Computed values

formula; functional; remark; result
GaN/Al0.5625Ga0.4375N on Al0.5625Ga0.4375N(0001); HSE06 + SOC; this method failed a lab check: barrier for holes; barrier height for holes going from GaN to Al0.5625Ga0.4375N 0.495 eV
P63/mmc AuSn(10-11) on Amm2 La4O4Se3(010); r2SCAN+rVV10; -; "shortest nearest-neighbor distance across the interface 2.52 Å; interface dipole barrier 1.53 eV"
Pt(111) on BaO-ended BaSnO3(001) (cubic perovskite structure); r2SCAN+rVV10; this method failed a lab check: a work of adhesion's change between two substrates; "separation work 0.870 J/m^2; work of adhesion (lesser of the work of separation and twice the metal surface energy) 0.872 J/m^2; Young's contact angle 126 °"
NdPt2(111) grown on ZrSe2(0001); r2SCAN+rVV10; this method failed a lab check: work of separation; ideal work of separation (W_sep) 1.52 J/m^2
Sr3GeO(001) grown on MgWO4(110), coincidence cell 2; r2SCAN+rVV10; -; "ideal work of separation (W_sep) 1.25 J/m^2; shortest nearest-neighbor distance across the interface 2.38 Å; interface dipole barrier -2.81 eV"
P4/nmm PbClF(001) on F-43m InSb(100); r2SCAN+rVV10; -; "ideal work of separation (W_sep) 0.224 J/m^2; shortest nearest-neighbor distance across the interface 3.00 Å; interface dipole barrier -0.0595 eV"
MnPd(001) contact on MgAs4(101); r2SCAN+rVV10 with HSE06 band edges; this method failed a lab check: a barrier's change between two metals on one substrate; "n-type SBH 0.733 eV; p-type SBH 0.669 eV"
F-43m AlAs(100) on Fd-3m Co3O4(100), fit 2; r2SCAN+rVV10 with HSE06 band edges; -; "barrier height for holes going from AlAs to Co3O4 0.703 eV; barrier height for electrons going from Co3O4 to AlAs -0.518 eV"